Calculated properties

* gallium zinc oxide (amorphous, 1 Ga per 2 Zn), Zn atom (bonded to 4 O; 3.76 Å from the defect) at an O vacancy with one H 2.6 Å away (charge -1; as H on metal; the missing O was bonded to 4 Zn; the metals nearest to the vacant site are Zn at 1.5 Å, Zn at 1.6 Å, Zn at 1.8 Å, Zn at 2.1 Å and Zn at 3.5 Å): DFT (r2SCAN) (remark: not checked against measurements; a learned potential made the glass; metals trap two of the electrons, and in HSE06 such forms are almost never as stable as charge +1; without the cell's charged background, about 0.2 eV higher per unit of positive charge; with the core hole its sign may differ) initial-state ΔBE(Zn 1s) vs. the Zn mean in the defect-free film -0.16 eV, Zn 1s binding energy shift without final-state effects, relative to the same atom in the absence of the defect -0.15 eV
* scission of surface-bound Ru(CH₃)F₄ into surface-bound RuF₄ and CH₃ on the Al/Ru termination of RuAl(110): r²SCAN+rVV10//rev-vdW-DF2 (remark: this method puts whole depositions too far uphill; the energy of spin polarization is rev-vdW-DF2's; the slab's lower magnetic state isn't used) reaction energy at infinite separation of the adsorbed species -0.46 eV
* splitting of adsorbed SiCl₂OCH₃ into adsorbed SiClOCH₃ and one chlorine adatom on the silicon-terminated (210) face of HfSi (axis lengths b < c < a): rev-vdW-DF2 Si-Cl bond length in the transition state (breaking bond) 2.79 Å, imaginary frequency of the transition state (magnitude, rigid slab) 89 cm⁻¹, total net Bader charge of the adsorbed species in the TS geometry -0.90 e, zero-point energy contribution to the forward activation barrier -0.01 eV
* layered hexagonal (held flat) Al0.75Sc0.25N with Ti on 8.33% of the cation sites and C on 8.33% of the anion sites, stress-free, one quasi-random Al32Sc12Ti4C4N44 cell: r²SCAN+rVV10 (remark: not checked against measurements) a 3.417 Å, unit-cell edge c 4.287 Å
* OH-terminated m-HfO₂(001) (7.6 bridging OH nm⁻²), surface O atom (bonded to H and 2 Hf, and to Mg of the adsorbate; 0.2 Å above the adsorbate-free surface's top heavy atom) beside the adsorbed product of the step O-H* + MgCp2 → O-Mg(C5H5)* + CpH, coverage 0.95 per nm²: r²SCAN ΔSCF on r²SCAN+rVV10 geometries (remark: its lab check passed, but had no case like this; the product may have lower forms) EB(O 1s) (adsorbate-free surface E_vac = 0, calibrated to one experimental line) 537.03 eV, binding energy offset of the oxygen 1s photoemission peak from the substrate's own peak 1.72 eV, initial-state contribution to the O 1s core-level shift relative to the substrate peak 0.57 eV, final-state (screening) contribution to the O 1s binding energy shift from the substrate line 1.15 eV
* Pd-substituted tetragonal WSi₂(112) (Si-terminated, one Si → Pd, site depth 0.5 Å): rev-vdW-DF2 signed vertical distance of Pd above the clean slab's top atoms -0.10 Å, off-site displacement of Pd 0.43 Å, minimum Pd–Si interatomic distance 2.39 Å, minimum Pd–W interatomic distance 2.80 Å, atoms-in-molecules (AIM) charge of palladium -0.62 e, Δr_max (host atoms) 0.34 Å
* homogeneous gas-phase protolytic reaction between AlCl₃ and PH₃ producing Al(PH₂)Cl₂ and HCl: transition-state theory with Eckart tunneling on PBE0-D3(BJ)//ωB97X-D3(BJ) (remark: the same calculation in ωB97M-V missed its lab check on rates) log₁₀ of the rate coefficient in cm³ molecule⁻¹ s⁻¹ at 100 °C in the high-pressure limit -22.9, log₁₀ of the rate coefficient in cm³ molecule⁻¹ s⁻¹ at 200 °C in the high-pressure limit -20.8, log₁₀ of the rate coefficient in cm³ molecule⁻¹ s⁻¹ at 300 °C in the high-pressure limit -19.3, log₁₀ of the rate coefficient in cm³ molecule⁻¹ s⁻¹ at 400 °C in the high-pressure limit -18.3
* reaction Ru(cymene)(chd)* → Ru(cyclo[C(CH(CH2)(CH3))CHCHC(CH3)CHCH])(chd)* + H* on Ru(10-15) precovered with 0.6 cymene per nm², 1.69 nm² cell, chd: 1,3-cyclohexadiene, cymene: p-cymene: harmonic transition-state theory on RPBE//rev-vdW-DF2 (remark: an adsorbate's ring lies on the surface, and has nearly left its metal; it may split as it lands; the search may have missed a lower arrangement of the layer; may be too fast, as any rise to the separated fragments isn't counted) log10 of the forward rate constant in s⁻¹ at 200 °C 5.4, log10 of the forward rate constant in s⁻¹ at 300 °C 6.7, log10 of the forward rate constant in s⁻¹ at 400 °C 7.6